DFT results

| Formula | System | Method | Remark | Result |
|---|---|---|---|---|
| non-crystalline Si3N4 with 4.3 surface NH2 and 4.3 surface NH per square nanometer | reaction N-H* + SiMe3Cl → N-SiMe3* + HCl (SiMe3Cl = chlorotrimethylsilane), 10 Pa gas pressure, 1.16 nm² cell | transition-state theory on ωB97M-V//r2SCAN+rVV10 | r2SCAN+rVV10 missed its lab check on sticking probabilities; its edge-sharing tetrahedra may be unusually reactive; one patch of a glass that a learned potential made; the adsorbed by-product has given its proton to another atom; the slab has a lower form | log10 of net reaction events per site per second at 150 °C, disregarding competing reactions -8.0; log10 of net reaction events per site per second at 250 °C, disregarding competing reactions -6.8; log10 of net reaction events per site per second at 350 °C, disregarding competing reactions -6.0; log10 of net reaction events per site per second at 450 °C, disregarding competing reactions -5.3 |
| Si(001)-(2×1), otherwise clean, 1 subsurface Ge atom under the site | reaction H* + H* → H2(g) (recombinative desorption) at neighbouring atoms of two dimers in one row (Si-H and Si-H), A = 2.36 nm² per surface cell | r2SCAN+rVV10 | not checked against measurements; a bare dimer is flat rather than buckled in some state; includes a rearrangement after desorption | E_des (product) -0.16 eV |
| low quartz (SiO2) | nearest-neighbor C_Si–Cu_i pair, charge 0, spin 1/2, about C2 symmetry, nucleus: Cu with 2 O at 1.78 Å and 1 C at 1.91 Å, part of the defect and with the most spin | DD-PBE0 on HSE06 geometries | not checked against measurements | nuclear quadrupole coupling constant e²qQ/h of ⁶³Cu -38.6 MHz |
| NH2NH adsorbed on the Ru(0001) surface with 1.3 preadsorbed EtCp ligands per nm² | in-plane cell area 1.59 nm² | optB88-vdW//rev-vdW-DF2 | the same calculation in rev-vdW-DF2 missed its lab check on clean surfaces | E_form using NH3 gas and H2 gas as references 0.29 eV |
| CH3C(O)NCH2 adsorbed on Ni(111) | - | RPBE//rev-vdW-DF2 | the same calculation in rev-vdW-DF2 missed its lab check on binding energies | harmonic Gibbs free energy of adsorption at 10 Pa and 200 °C 0.61 eV; harmonic Gibbs free energy of adsorption at 10 Pa and 300 °C 0.91 eV; harmonic Gibbs free energy of adsorption at 10 Pa and 400 °C 1.20 eV |
| La atom inserted into amorphous ZrO2 | EF = E_CBM − Eg/2 | PBEsol on r2SCAN geometries | not checked against measurements; a learned potential made the glass; this method may prefer other sites | minimum-energy charge state q 3 e |
| transition state of the gas-phase ligand metathesis of BBr3 with AlCl3 yielding BBr2Cl and AlBrCl2 | step 1 of 2 along the singlet reaction coordinate | ωB97X-D3(BJ) | - | d(B–Br) for the bond broken by the reaction 2.01 angstrom; boron-bromine bond order from Mayer analysis for the bond that the reaction breaks 0.99; d(Al–Cl) for the bond broken by the reaction 2.14 angstrom; aluminum-chlorine bond order from Mayer analysis for the bond that the reaction breaks 0.98; boron–chlorine distance for the bond that the reaction forms 2.53 angstrom; Mayer bond order of the B–Cl bond formed in the reaction 0.31 |
| neutral Ca atom interacting with a neutral Sc atom in vacuum | minimum-energy electronic state among those found | scalar-relativistic r2SCAN | - | highest occupied orbital eigenvalue εH at 0.5 Å -5.88 eV; highest occupied orbital eigenvalue εH at 0.6 Å -6.70 eV; highest occupied orbital eigenvalue εH at 0.7 Å -5.47 eV; highest occupied orbital eigenvalue εH at 0.8 Å -4.81 eV; highest occupied orbital eigenvalue εH at 0.9 Å -3.45 eV; highest occupied orbital eigenvalue εH at 1 Å -4.30 eV |
| gas-phase reaction Sn(NCO)4 → Sn(NCO)3 + NCO | - | a collision-limit estimate on CCSD(T)//PBE0-D3(BJ) | not checked against measurements | upper bound on log10(k∞/s⁻¹) at 200 °C -21.2; upper bound on log10(k∞/s⁻¹) at 300 °C -14.4; upper bound on log10(k∞/s⁻¹) at 400 °C -9.5 |
| reaction AlH3(N(CH3)3)* → AlH2(N(CH3)3)* + H* on Al/Sc-terminated Al3Sc(111) precovered with 10.3 Sc per nm² | in-plane cell area 1.16 nm² | harmonic transition-state theory on r2SCAN+rVV10//rev-vdW-DF2 | the same calculation in rev-vdW-DF2 missed its lab check on clean surfaces' barriers; may include the slab's own magnetism; it may split as it lands; the saddle has no imaginary mode on a rigid slab; may be too fast, as any rise to the separated fragments isn't counted | lg(k_fwd/s⁻¹) at 200 °C 12.2; lg(k_fwd/s⁻¹) at 300 °C 12.3; lg(k_fwd/s⁻¹) at 400 °C 12.4 |
| H–Si(100)(2×1) with one Si–H bond per dimer atom | Hf atom (in Br3Hf; bonded to 3 Br, and to Si of the surface) of the adsorbed product of the step Si-H* + HfBr4 → Si-HfBr3* + HBr, surface concentration Γ = 0.85 nm⁻² | r2SCAN+rVV10 | the product may have lower forms | shortest Hf–Br bond length 2.44 angstrom; length of the longest hafnium–bromine bond 2.45 angstrom; distance from adsorbate Hf to the bonded surface Si atom 2.65 angstrom; height along the surface normal, measured from the adsorbate-free slab's topmost heavy atom 2.7 angstrom |
| water attack on cluster-modeled SiCN (Si(CH2SiH3)(OH)2-NHSiH3) with Si-N bond rupture in aqueous solution | extra explicit H2O: 3, medium: pure water, mechanism: direct with no adduct | ωB97M-V/C-PCM//B3LYP-D4 | this method missed its lab check; the change with temperature is unreliable; ωB97M-V's Si-N barriers are far below those from measured etch rates | per-bond log10 TST rate (rate in s⁻¹) in water alone at T = 80 °C -3.9; per-bond log10 TST rate (rate in s⁻¹) in water alone at T = 160 °C -2.4 |
| amorphous Ta2O5 with 4.7 OH per 100 Å² of surface | tricarbonyl(trimethylenemethane)ruthenium adsorbed on a full inhibitor layer of acetic acid (bound by AcOH + OH* → C2H3O2* + H2O; 3.9 per nm²), less one molecule per cell,, A = 1.27 nm² per cell | r2SCAN+rVV10 | not checked against measurements; one patch of a glass that a learned potential made; the slab has a lower form | energy of molecular adsorption, with negative values meaning bound -1.16 eV |
| CH3O/Ir(111) | in-plane cell area 1.03 nm² | RPBE//rev-vdW-DF2 | - | average formation energy per adsorbate at a coverage of 8.7 nm⁻², relative to gas-phase CH4, H2O and H2 2.27 eV; average formation energy per adsorbate at a coverage of 9.7 nm⁻², relative to gas-phase CH4, H2O and H2 2.47 eV; average formation energy per adsorbate at a coverage of 10.7 nm⁻², relative to gas-phase CH4, H2O and H2 2.65 eV |
| amorphous mixed oxide of indium, gallium and zinc in the atomic proportions 2:1:1 | H atom (neighbours Ga at 1.71 Å (which has 3 O), Zn at 1.85 Å (4 O), In at 2.23 Å (5 O); nearest O at 2.51 and 2.59 Å) at an O vacancy holding two H (charge +2; as one H on metal and a hydroxyl; the missing O was bonded to 1 In, 1 Ga and 1 Zn; nearest metals Ga at 1.8 Å, Zn at 2.1 Å, In at 2.1 Å, Ga at 3.0 Å and Zn at 3.6 Å) | HSE06 on r2SCAN geometries | such values missed their lab check, which had only other elements; a learned potential made the glass; includes a lasting rearrangement of the glass; the sign means little, as η is near 1 | C_Q (e²qQ/h) of ²H 0.040 MHz; electric-field-gradient (EFG) asymmetry η 0.98 |
| gaseous BCl3(NH3) | name: amminetrichloroboron | binary-encounter-Bethe (BEB) theory on Hartree-Fock orbitals with an ωB97M-V threshold | not checked against measurements | total electron-impact ionization cross section at 100 eV 13.6 Å²; total electron-impact ionization cross section at 200 eV 10.6 Å²; total electron-impact ionization cross section at 500 eV 6.10 Å²; total electron-impact ionization cross section at 1000 eV 3.67 Å² |